First-principles data

Crystal  Functional  Remark  −log₁₀ Ka (T = 25 °C)
[Zn(OH)(H2O)5]⁺ = [Zn(OH)2(H2O)3] + H2O + H⁺ (aqueous)  ωB97M-V/SMD//B3LYP-D4 with 12 explicit outer waters plus a DLPNO-CCSD(T) correction found without them  the same calculation in ωB97M-V/SMD missed its lab check; the method's mean absolute error on like measurements is 1.9 log units  8.2